Simulation summary

compound	space group	case	method	remark	result
two H trapped at one O vacancy in amorphous Ga–Zn–O with an Ga:Zn cation ratio of 1:5	-	mean value over the sites	HISS + transition-state theory with r²SCAN prefactors	a learned potential made the glass; not checked against measurements	log10 rate constant (s⁻¹) for the lowest-barrier formation of H$_2$ from two metal-bound H, q = 0, T = 100 °C -17.5; log10 rate constant (s⁻¹) for the lowest-barrier formation of H$_2$ from two metal-bound H, q = 0, T = 250 °C -8.4; log10 rate constant (s⁻¹) for the lowest-barrier formation of H$_2$ from two metal-bound H, q = 0, T = 400 °C -3.4
hydroxylated monoclinic HfO$_2$($\bar{1}$11) slab carrying 2.3 bridging and 2.3 terminal OH groups per square nanometer	-	band of the antisymmetric Hf-O stretch of O bonded to C and two Hf (mixed with the symmetric Hf-O stretch of OH bonded to two Hf; one mode per cell) at the reacting site after the step O-H* + Hf(OMe)4 → O-Hf(OMe)3* + MeOH, 1.3 nm² supercell	r²SCAN+rVV10	the product may have lower forms; less sure, as it couples to atoms that were held	contrib. of named motion to band 40 %
normal As-As bond close to the interface between Al$_2$O$_3$ and the As-terminated In$_{0.5}$Ga$_{0.5}$As(001) surface	-	1.2 Å into the In0.5Ga0.5As from interface 1, the upper As-terminated (001) face of In0.5Ga0.5As against Al2O3, total charge 0, reaction: among the atoms of As-As + HCl, a step that breaks As-As and As-H and forms As-As and As-H	HISS + transition-state theory with a kT/h prefactor	one path at one site in one model; a more direct path may be much lower; not checked against measurements	base-10 logarithm of the zero-point-corrected forward rate in s⁻¹ at 125 °C -9.6; base-10 logarithm of the zero-point-corrected forward rate in s⁻¹ at 400 °C -0.2; log10(k$_{rev}$/s⁻¹) with zero-point energy correction at 125 °C -20.1; log10(k$_{rev}$/s⁻¹) with zero-point energy correction at 400 °C -6.4
AlAs	F-43m	Si on As's site at the Al core of the 90° Shockley partial, Burgers vector 1/6⟨112⟩, line along ⟨110⟩, glide plane (111), core structure: glide set, with the double-period reconstruction, one defect per 16.1 Å of line	r2SCAN	this method missed its lab check in Si; includes the potential of a charged line, which depends on the cell	segregation energy to the dislocation with E$_F$ at VBM + 0.78 eV, sign chosen so that positive means attraction 0.92 eV; segregation energy to the dislocation with E$_F$ at VBM + 1.29 eV, sign chosen so that positive means attraction 0.07 eV
gas-phase reaction of Hf(N(CH$_3$)$_2$)4 with N$_2$H$_4$ to form Hf(N(CH$_3$)$_2$)3(NH$_2$NH) and HN(CH$_3$)$_2$	-	-	PW6B95-D3(BJ)//ωB97X-D3(BJ)	the same calculation in ωB97M-V missed its lab check on transition metals' reaction enthalpies	enthalpy change of the reaction at 298 K -27.1 kJ mol⁻¹
low quartz (SiO$_2$)	-	vacancy–P complex (V$_\text{Si}$–P$_\text{Si}$), total magnetic moment 1 μB for q = 0 and 0 μB for q = -1, metastable configuration at q = 0	DD-r²SCAN	the carrier changes its orbital on the way; from an extrapolated curve; such barriers missed their lab check, and real ones can be far lower	classical hole-capture energy barrier from the crossing of the configuration-coordinate curves, initial charge -1 0.54 eV
2H-MoS$_2$ (P63/mmc) with a substitutional Fe_Mo density of 7.7×10²⁰ cm⁻³ (4.17% of the Mo sublattice)	-	bulk layered crystal, periodic neutral dopants, undoped r2SCAN+rVV10 lattice, site symmetry mm2, no SOC	r²SCAN on r²SCAN+rVV10 geometries	not checked against measurements; another form is close in energy, and other methods may prefer it	conduction valley energy at K relative to the CB edge, undoped host 0.065 eV; variation with doping of E$_c$,K − E$_{CBM}$ -0.035 eV
orthorhombic antipolar polymorph of ZrO$_2$ with Pbca symmetry	-	on a (011) polar-phase template at +3% epitaxial strain, each phase in its own minimum-energy orientation	HSE06 on r²SCAN+rVV10 geometries	not checked against measurements	HOMO offset relative to the polar Pca2_1 film, with levels aligned at the anions -0.04 eV; CBM relative to the polar Pca21 film's CBM, anion-aligned -0.25 eV
IrCl(CO)$_3$* + B* → Ir(CO)$_3$* + BCl* on Ir(111) (21.3 B/nm² precoverage)	-	1.03 nm² surface supercell	harmonic transition-state theory on RPBE//rev-vdW-DF2	the surface itself rearranges; an adsorbed state may be short-lived; the search may have missed a lower arrangement of the layer; may be too fast, as any rise to the separated fragments isn't counted	log10 of the forward rate constant in s⁻¹ at 200 °C, per site at unit coverages 6.8; log10 of the forward rate constant in s⁻¹ at 300 °C, per site at unit coverages 8.2; log10 of the forward rate constant in s⁻¹ at 400 °C, per site at unit coverages 9.2
reaction Ru(cymene)(tmm)* → Ru(cyclo[C(CH(CH3)2)CHCHC(CH2)CHCH])(tmm)* + H* on Ru(0001) precovered with 5.0 O per nm²	-	1.59 nm² cell, cymene: p-cymene, tmm: trimethylenemethane	r²SCAN+rVV10//rev-vdW-DF2	the same calculation in rev-vdW-DF2 missed its lab check on clean surfaces' barriers	forward activation barrier from the adsorbed reactant 0.48 eV; E$_{TS}$(covered) − E$_{TS}$(clean), both relative to the gas phase 0.53 eV
β-Si$_3$N$_4$(0001) with surface group densities of 6.0 nm⁻² for NH$_2$ and 6.0 nm⁻² for NH	-	etch step (*N)SiF3 + CHF3(g) → *N(CHF2) + SiF4(g) (CHF3 breaking the last Si-N back bond; once the site has reacted with 2 HF), 1.50 nm² supercell	HSE06-D3(BJ)//r²SCAN+rVV10 with a CCSD(T) cluster correction	r2SCAN+rVV10 missed its lab check on barriers	E(TS) − E(adsorbed reactants) 3.75 eV; E$_{TS}$ (relative to separated reactants) 3.43 eV; E$_a$,rev (from adsorbed products) 4.18 eV; maximum energy increase from any state to any later state along the reaction path, counting desorption 3.75 eV
reaction TiF4* → TiF3* + F* on Al-terminated γ-TiAl(110) precovered with 17.5 Al per nm²	-	1.37 nm² surface supercell	r²SCAN+rVV10//rev-vdW-DF2	the same calculation in rev-vdW-DF2 missed its lab check on clean surfaces' barriers; the saddle has no imaginary mode on a rigid slab; the slab's lower magnetic state isn't used	forward activation barrier from the adsorbed reactant 0.92 eV; E$_{TS}$ relative to the gas-phase reactant -1.16 eV; E$_{TS}$(covered) − E$_{TS}$(clean), both relative to the gas phase 0.49 eV
missing oxygen atom in an amorphous InGaZnO$_4$ network quenched at 270 K/ps	-	independent structural model 8 with 168 atoms	HSE06	a learned potential made the glass; not checked against measurements; the RPA puts such levels lower in energy	depth of the thermodynamic transition level ε(+2/0) below the CBM, using the most stable site for each charge 0.03 eV
Si$_3$H$_8$* dissociation into SiH$_3$SiH$_2$SiH$_2$* and H* on Si-terminated Mo$_3$Si(110) with 14.8 preadsorbed F atoms per nm²	-	1.35 nm² surface supercell	harmonic transition-state theory on optB88-vdW//rev-vdW-DF2	the same calculation in rev-vdW-DF2 missed its lab check on clean surfaces' barriers; the surface itself rearranges; the layer rearranges into a lower form than its reference; it may split as it lands; the layer has a lower arrangement that the search missed; counts from the reactant's rearranged layer; the top may be too high, as its layer is in a higher form than the reactant's; may include a further rebuilding of the surface	lg(k$_{fwd}$/s⁻¹) at 200 °C 3.5; lg(k$_{fwd}$/s⁻¹) at 300 °C 4.8; lg(k$_{fwd}$/s⁻¹) at 400 °C 5.7
ZnF$_2$ (101) surface	-	reaction Zn* + 2 F* + 2 Hacac(g) → Zn vacancy + Zn(acac)2(g) + 2 HF(g) at a top Zn atom (originally bonded to 5 F), surface unit cell of 1.32 nm²	HSE06-D3(BJ)//r²SCAN+rVV10	r2SCAN+rVV10 missed its lab check on which materials etch	overall energy of reaction per atom etched 2.39 eV
aqueous-phase [Ge(C$_6$H$_5$O$_3$)(OH)$_4$]−	-	octahedral, singlet, ligand bound by 1 carbonyl O and 1 phenolic O; ligand, in any protonation state: maltolate	ωB97M-V/SMD//B3LYP-D4 with no outer waters	-	Wiberg bond order from germanium to the ligand's phenolic O 0.45; Ge–ligand carbonyl O Wiberg bond index 0.32; lowest Ge–OH Wiberg bond index 0.60; highest WBI among the Ge–OH bonds 0.62